Computed values

With r2SCAN+rVV10, we obtain for Li2C6Te (P-3m1) a V/N of 13.7 Å³/atom.